DFT results

We ran HSE06 on r²SCAN geometries on an O atom (bonded to 1 In, 1 Ga and 1 Zn; 3.16 Å from the defect) at an O vacancy holding two H (charge 0; as two H on metals; the missing O was bonded to 2 In and 2 Zn; nearest metals In at 1.9 Å, In at 2.2 Å, Zn at 2.3 Å, Zn at 2.3 Å and Ga at 3.4 Å) in a-InGaZnO₄ at a low density of 5.24 g/cm³ (remark: such values missed their lab check; a learned potential made the glass) and found that its quadrupole coupling C_Q of ¹⁷O is 4.89 MHz.
We ran r²SCAN on r²SCAN+rVV10 geometries on a C atom (bonded to H, 2 C and Ru, and to Ti of the surface; C-C 1.49 Å, C-Ru 2.23 Å, C-surface Ti 2.39 Å) of intact adsorbed RuCp2 on clean C54-TiSi₂(001) slab (adsorbate coverage of 0.64 per nm²) (remark: the thin slab distorts; the surface is metastable, as it has a lower form; partly dissociated, with a bond stretched by over 18%) and found that its Bader charge of C (ground state) is -0.28 e, its Bader charge of C (with the core hole, counting its charge) is -1.14 e and its adsorbate's gain of Bader electrons with the core hole (which overstates the charge transfer) is 0.66.
When [NbO(HPO₄)(OH)₂(H₂O)]- (solvent: water) (distorted octahedral, singlet, ligand bound by 2 phosphoryl O, protonated at phosphoryl O; ligand, in any protonation state: phosphate) is calculated with ωB97M-V/SMD//B3LYP-D4 with no outer waters, the Wiberg bond order from Nb to the ligand's phosphoryl O is 0.45, the Wiberg bond order from Nb to oxo is 1.81, the lowest Wiberg bond order from Nb to hydroxide is 0.84, the highest Wiberg bond order from Nb to hydroxide is 0.85 and the Wiberg bond order from Nb to water is 0.14.
We ran ωB97M-V//ωB97X-D3(BJ) on ion-pair production in the gas phase (e + MnOCl → MnO⁺ + Cl⁻ + e) (remark: not checked against measurements; spin-contaminated) and found that its thermochemical threshold energy at 0 K is 8.77 eV.